## Hg5ZnSe5Te [P3], +2% biaxial strain in the (0001) plane
OFR2 results
strain energy E_s: 5.855 meV/atom
average in-plane normal stress (+ tensile, − compressive): 1.591 GPa

## strontium stannate (SrSnO₃) [Imma]
LMBJ results
electron effective mass: 0.37 m_0

## Zr2FeIr [P4/mmm], spins up-up-down
rev-vdW-DF2+SOC results
calculated band-gap energy: 0.00 eV

## Rb₂PbF₂I₄ [I4/mmm], on the lattice of Cs2PbF2I4
DFT-PBEsol results
remark: doubtful: the gap is so narrow that the bands may be inverted
m_h* (harmonic average over directions): 0.761 m_0